* clean Mo(110) vs. amorphous TiO₂ with 4.1 OH/nm², initial uptake of tricarbonyl(cycloheptatriene)molybdenum with no inhibitor, precursor at 10 Pa: transition-state theory on optB88-vdW//r²SCAN+rVV10 (no better than guessing on published processes) (remark: r2SCAN+rVV10 missed its lab check on sticking probabilities; first steps on ideal surfaces, not a film's selectivity; one patch of a glass that a learned potential made; the limits are for a further step that takes 1 s or no time; this approach missed its lab check on selectivity; uptake on Mo(110) may be too high) lower limit of log_10[R_uptake(Mo(110))/R_uptake(TiO₂)] at 150 °C 1.4, lower limit of log_10[R_uptake(Mo(110))/R_uptake(TiO₂)] at 250 °C 2.4, lower limit of log_10[R_uptake(Mo(110))/R_uptake(TiO₂)] at 350 °C 3.1, upper limit of the common logarithm of the uptake rate on Mo(110) divided by that on TiO₂, 150 °C 7.8, upper limit of the common logarithm of the uptake rate on Mo(110) divided by that on TiO₂, 250 °C 10.0, upper limit of the common logarithm of the uptake rate on Mo(110) divided by that on TiO₂, 350 °C 10.2
* atomic Cl adsorbed on hydroxylated anatase TiO2(001), with 4.7 terminal OH per nm², coverage 0.78 per nm²: HSE06-D3//r²SCAN+rVV10 (remark: not checked against measurements; the real surface's reconstruction is left out) energy of adsorption, negative when adsorption is favorable -0.56 eV, adsorption energy with respect to 1/2 Cl₂(g) 0.76 eV